{"compound": "Al5 As1 Ga2 N8", "space_group": "P-42m", "system": "in the unit cell of InGa2Al5N8", "method": "SCAN", "calculated Eg (direct) [eV]": 1.280}
{"compound": "S1 Se1 Zn2", "space_group": "P-4m2", "method": "r2SCAN", "calculated Eg (direct) [eV]": 2.021}
{"compound": "Ge2 Se1 Sn2 Te3", "space_group": "Pm", "method": "PBE0@PBE", "calculated Eg (direct) [eV]": 1.503}
{"compound": "La2 Mg1 O6 Ti1", "space_group": "R-3", "method": "PBE+U", "calculated Eg (direct) [eV]": 3.781}
{"compound": "AgLiClBr", "space_group": "P3m1", "method": "PBEsol", "calculated Eg (direct) [eV]": 2.101}
{"compound": "Ti2RuFeO6", "space_group": "R3", "system": "at 4.5 GPa", "method": "AM05", "calculated Eg (direct) [eV]": 0.583}
{"compound": "As1 Ga3 O12 P2", "space_group": "C2", "system": "(001)-plane biaxial strain: +1.6%, cell clamped out of plane", "method": "HSE06@PBE", "calculated Eg (direct) [eV]": 5.866}
{"compound": "InGa2Al2Sb5", "space_group": "Imm2", "system": "+1% biaxial strain in the (100) plane", "method": "PBE+D3(BJ)", "calculated Eg (direct) [eV]": 0.211}
{"compound": "Cd1 Hg2 Te5 Zn2", "space_group": "Imm2", "system": "+2.25% strain applied along the [100] axis", "method": "PBEsol", "remark": "doubtful: the gap is so narrow that the bands may be crossed or inverted", "calculated Eg (direct) [eV]": 0.064}
{"compound": "Cd3 Se1 Te2", "space_group": "Imm2", "method": "LDA", "calculated Eg (direct) [eV]": 0.489}
{"compound": "F1 H3 Mg1 Zn1", "space_group": "Amm2", "method": "r2SCAN", "calculated Eg (direct) [eV]": 2.662}
{"compound": "Mg2GeSe6S", "system": "sheet", "method": "revPBE", "calculated Eg (direct) [eV]": 1.518}
{"compound": "calcite-type AlBO3", "space_group": "R-3c", "method": "AM05", "calculated Eg (direct) [eV]": 5.833}
{"compound": "B1 NaF", "measured": "band gap 11.5 eV (approximate value)", "method": "HSE06@PBE", "calculated Eg (direct) [eV]": 8.243}
{"compound": "Al1 N3 Sc1 Y1", "space_group": "P3m1", "method": "r²SCANh", "calculated Eg (direct) [eV]": 2.567}
{"compound": "Au1 P2 Sb1 Se6", "space_group": "C2", "method": "HSE06@PBE", "calculated Eg (direct) [eV]": 1.761}
{"compound": "Ge8 S1 Se7", "space_group": "Pm", "system": "(001)-plane biaxial strain: +3%, cell clamped out of plane", "method": "LDA+SOC", "calculated Eg (direct) [eV]": 0.850}
{"compound": "As3 Ga2 In2 P1", "space_group": "Pm", "method": "GW (G0W0 from PBE)", "calculated Eg (direct) [eV]": 0.753}
{"compound": "InAl2As3", "space_group": "C222", "system": "+0.8% uniaxial strain along [010]", "method": "HSE06@PBE", "calculated Eg (direct) [eV]": 1.785}
{"compound": "Na4 O4 Si1", "space_group": "P-1", "system": "-1% strain applied along the [010] axis", "method": "PBE", "calculated Eg (direct) [eV]": 3.308}
{"compound": "CaGaSiH", "space_group": "P3m1", "method": "HSE06", "calculated Eg (direct) [eV]": 1.874}
{"compound": "F8 Ge1 Sn1", "space_group": "C2/m", "system": "+1% strain applied along the [010] axis", "method": "PBE0@PBE", "calculated Eg (direct) [eV]": 6.714}
{"compound": "defect chalcopyrite CdGa2Se4", "system": "-1% equibiaxial strain in (110)", "measured": "unstrained CdGa2Se4 (I-4): smallest direct gap 2.5 eV (direct, photoconductivity)", "method": "HSE06@PBE", "calculated Eg (direct) [eV]": 2.250}
{"compound": "Al2 La1 O6 Sc1", "space_group": "Imm2", "system": "at 4.5 gigapascals", "method": "PBE0", "calculated Eg (direct) [eV]": 6.255}